Crystal & Space group & Case & Functional & Remark & Result \\
\hline
TiF2 adsorbed on the N/Ti-terminated TiN(100) surface & - & - & optB88-vdW//rev-vdW-DF2 & the same calculation in rev-vdW-DF2 missed its lab check & formation energy (reference species: Ti(s), HF(g), H2(g)) -4.01 eV \\
Rh(211) with adsorbed cyclo-CH2CH2CH2CHCHCH & - & - & rev-vdW-DF2 & - & net Bader charge of the adsorbate -0.05 e; ΔΦ (after minus before adsorption) at one adsorbate per 1.07 nm² -0.75 eV; highest harmonic wavenumber of the adsorbate 3053 cm^-1 \\
amorphous Al2O3 bearing 7.2 fluorine atoms per square nanometer & - & tricarbonyl(trimethylenemethane)ruthenium adsorbed, 1.11 nm² periodic slab model & optB88-vdW//r2SCAN+rVV10 & not checked against measurements; one patch of a glass that a learned potential made; the slab has a lower form & adsorption energy for molecular (undissociated) adsorption, negative if favorable -1.22 eV \\
the reaction Al(N(CH3)2)2(Cp)* → Al(N(CH3)2)(Cp)* + N(CH3)2* on Al/Co-terminated CoAl(110) & - & - & harmonic transition-state theory on optB88-vdW//rev-vdW-DF2 & the same calculation in rev-vdW-DF2 missed its lab check on barriers & log10 of the reverse rate constant in s⁻¹ at 300 °C, per site at unit coverages 6.7; log10 of the reactive sticking coefficient at 300 °C 0.0 \\
4-formula-unit SrTiO3 perovskite supercell with 1 Hf substituted for Ti & - & (001) layer biaxially strained by +3%, P2 space group, pseudocubic a axis no longer than b & LDA & not checked against measurements; for one orientation of the dopants; its symmetry isn't settled & a-axis length 4.020 Å; cell length b 4.020 Å; unit cell parameter c 3.816 Å; formula-unit volume 61.67 Å³; ⟨B–X–B⟩ angle (B = octahedral cation, X = bridging anion) 163.8 ° \\
monoclinic-phase (001) HfO2 on top of a-SiO2 & - & interstitial H (charge +1; 0.4 Å into the amorphous SiO2 from the interface; nearest its centre are H at 0.0 Å, O at 1.0 Å and O at 2.2 Å) in a stack & PBEsol on HSE06 geometries & atoms' shifts narrowly missed their lab check; one small model of the interface & initial-state Hf 4f core-level shift (CLS) in binding energy due to the defect for a single atom at 2.7 Å from its centre (higher in value of 2 inequivalent sites there) 0.86 eV; defect-induced initial-state Si 2p core-level shift for one atom 2.9 Å from the defect center 0.42 eV; defect-induced O 1s core-level binding energy shift (initial-state approximation, single atom at 2.9 Å from the defect centre, lower-valued of 2 groups there) 0.31 eV; initial-state O 1s core-level shift (CLS) in binding energy due to the defect for a single atom at 2.9 Å from its centre (higher in value of 2 inequivalent sites there) 0.48 eV; defect-induced initial-state O 1s core-level shift for one atom 3.0 Å from the defect center 0.32 eV; defect-induced initial-state O 1s core-level shift for one atom 3.1 Å from the defect center 0.43 eV \\
amorphous In2O3 & - & O atom (bonded to 4 In at 2.15 to 2.60 Å), defect-free, quenched sample 1 & LAK on r2SCAN geometries & such values missed their lab check; a learned potential made the glass & ¹⁷O QCC (C_Q) 3.13 MHz \\
LaPd2As2 & I4/mmm & r2SCAN structure & r2SCAN + Boltzmann transport with a constant mean free path & this method missed its lab check & single-band carrier concentration at 295 K from the absolute value of the mean R_H 1.82 ×10²² cm⁻³; Hall mobility per nm of mean free path at 295 K 1.81 cm²/(V s) \\
Si2N2O & Cmc21, no. 36 & Al_Si-V_O, q = +1 & r2SCAN & such values missed their lab check; the frozen core may make Si's shifts 10 to 20% too large & initial-state shift in Si 2p core-electron binding energy (ΔCEBE) from its perfect-crystal value, for a single atom 3.0 Å from the defect center 0.40 eV; initial-state shift in Si 2p core-electron binding energy (ΔCEBE) from its perfect-crystal value, for a single atom 3.1 Å from the defect center 1.47 eV; initial-state ΔE_B(Si 2p), defective minus perfect crystal, for a single atom 3.2 Å from the defect centre (lower signed value of 2 site types there) 0.30 eV; initial-state Si 2p core-level binding energy shift relative to the pristine crystal for an atom 3.2 Å from the defect center (higher value of 2 inequivalent site types at that distance) 0.38 eV; initial-state Si 2p core-level binding-energy shift relative to the perfect crystal, averaged over 2 atoms 3.3 Å from the defect center 0.30 eV; initial-state shift in Si 2p core-electron binding energy (ΔCEBE) from its perfect-crystal value, for a single atom 3.5 Å from the defect center 0.33 eV \\
hydroxylated m-ZrO2(-111) slab carrying 4.5 bridging OH per nm² & - & reaction [C6H5N]H* + HfCl4 → [C6H5N]HfCl3* + HCl at a full inhibitor layer of aniline (bound by aniline + OH* → C6H6N* + H2O; 2.3 per nm²), less one molecule per cell,, 1.33 nm² periodic slab model & ωB97M-V//r2SCAN+rVV10 & not checked against measurements & E(separated products) − E(separated reactants) -1.58 eV \\
p(2×1)-O/Mo(110) (0.5 ML, threefold hollow) & - & Cl atom (in ClH2Si; bonded to Si) of reacted SiH2Cl2 (split into ClH2Si (on O) and Cl (on Mo)), surface coverage 0.89 nm⁻² & r2SCAN ΔSCF on r2SCAN+rVV10 geometries & its lab check passed, but had no case like this; other products may be lower & Cl 2p3/2 core-electron binding energy (CEBE) from E_F on a scale anchored to one measured line 200.05 eV \\
reaction SiOI2(g) + e⁻ → SiOI⁻(g) + I(g) & - & - & ωB97M-V//ωB97X-D3(BJ) & not checked against measurements & thermochemical reaction threshold ΔE(0 K) -0.81 eV \\
amorphous In-Ga-Zn-O (In:Ga:Zn = 5:1:6) & - & O atom (bonded to 3 In; 3.41 Å from the defect) at interstitial H (charge -1; as H on metal; nearest metals In at 2.1 Å, In at 2.2 Å, In at 2.2 Å, In at 2.9 Å and Zn at 2.9 Å) & r2SCAN & not checked against measurements; a learned potential made the glass; usually not the lowest form at this charge; without the cell's charged background, about 0.2 eV higher per unit of positive charge; with the core hole its sign may differ & initial-state O 1s core-level shift (CLS) from the mean O binding energy in the defect-free film 0.00 eV; initial-state contribution to the O 1s binding energy shift, referenced to the same atom with no defect present 0.01 eV \\
gaseous AlH2 & - & name: aluminium dihydride & ωB97M-V without VV10//ωB97X-D3(BJ) & - & dipole moment 0.59 D \\
gaseous CF3CF2CH3 & - & name: 1,1,1,2,2-pentafluoropropane & PBE0-D3(BJ)//ωB97X-D3(BJ) & not checked against measurements; the ion is at best metastable & AEA (highly stretched anion) -0.85 eV; anion vertical detachment energy (anion greatly stretched) 2.43 eV \\
amorphous In-Zn oxide (In:Zn = 1:1) & - & In atom (neighbours O at 2.15, 2.21, 2.30 and 2.31 Å; nearest metal Zn at 3.13 Å; 2.02 Å from the defect) with the most spin in its sphere at an O vacancy (charge +1; the missing O was bonded to 2 In and 1 Zn; nearest metals In at 2.0 Å, Zn at 2.1 Å, In at 2.3 Å, In at 3.1 Å and Zn at 3.8 Å) & HSE06 on r2SCAN geometries & not checked against measurements; a learned potential made the glass; it may ionize in a larger cell; this method's Ga and In couplings were 30 to 70% too small in two measured radicals; the isotropic part lacks core polarization; this form is never the stable one in HSE06 & isotropic hyperfine parameter a for In-115 5351 MHz; principal value of A(¹¹⁵In) with the smallest magnitude 5264 MHz; middle eigenvalue of the In-115 hyperfine matrix (ordered by magnitude) 5270 MHz; ¹¹⁵In A-tensor principal value (largest by absolute value) 5519 MHz \\
ReO⁺ + NH2 + 2e⁻ channel in electron ionization of gas-phase ReO(NH2) & - & - & CCSD(T)//ωB97X-D3(BJ) & not checked against measurements; some of this molecule's thresholds have a large triples correction; a ground state's spin is unsure & thermochemical reaction threshold ΔE(0 K) 12.58 eV \\
GaEt3 adsorbed on Si0.5Ge0.5(100)-(2×1), with one Cl on each dimer atom & - & non-dissociative adsorption, θ = 0.82 nm⁻² & r2SCAN+rVV10 & one random arrangement of the alloy; at best metastable, as a reacted form is lower in r2SCAN+rVV10 & net Bader charge of the adsorbate -0.01 e; adsorption-induced vacuum level shift 0.10 eV \\
free-standing GeO2(110) thin film (rutile, P42/mnm, 4 cation layers) & - & relaxed in-plane lattice parameters, as-cut surface areas, clean surfaces & PBEsol on r2SCAN+rVV10 geometries & not checked against measurements & specific surface energy (mean of both faces) 1.0 J/m2; energy above the bulk P42/mnm rutile phase 268.7 meV per cation; size of the vacuum-level shift from one face to the other 0.00 eV \\
C on Si's site near the interface of nitrided SiO2 on 4H-SiC(11-20) & - & 2.3 Å into the 4H-SiC from interface 2, at a site bonded to 3 C + 1 N, Fermi level at the VBM of 4H-SiC, against graphite and Si & HISS & one site in one model; not checked against measurements & formation energy (q = +1) 5.02 eV; formation energy (q = 0) 4.98 eV; formation energy (q = -1) 8.56 eV; formation energy (q = -2) 12.39 eV \\
the gas-phase dissociation ScF2⁺ → ScF⁺ + F & - & - & ωB97M-V//ωB97X-D3(BJ) & not checked against measurements; unsure, as CCSD(T) disagrees & ΔE_diss(0 K) 5.85 eV \\
(Zn, Si)-codoped w-GaN with Zn on 25% and Si on 25% of cation sites & - & zero external stress, random alloy modelled by one Ga24Zn12Si12N48 SQS & r2SCAN & not checked against measurements & ε_⊥^S (static, E ⊥ c) 10.15; clamped static relative permittivity along the c axis 10.86 \\
reduced-density amorphous InGaZnO4 (ρ = 5.24 g cm⁻³) & - & O atom (of a hydroxyl; neighbours Zn at 2.08 Å (which has 4 O), In at 2.21 Å (6 O), In at 2.47 Å (6 O); H at 0.976 Å; 0.98 Å from the defect) at an O vacancy holding two H (charge +2; as one H on metal and a hydroxyl; the missing O was bonded to 1 In, 1 Ga and 1 Zn; nearest metals Ga at 1.6 Å, Zn at 2.0 Å, Zn at 3.0 Å, In at 3.0 Å and In at 3.6 Å) & LAK ΔSCF on r2SCAN geometries & a learned potential made the glass; without the cell's charged background, about 0.2 eV higher per unit of positive charge & O 1s core-level binding energy shift relative to the O average in the defect-free film 2.02 eV \\
periclase (MgO) & - & Fe_Mg center & DD-RSH-CAM & this method missed its lab check on levels & PL band width W(300 K) for hole capture by the 0 state 0.80 eV \\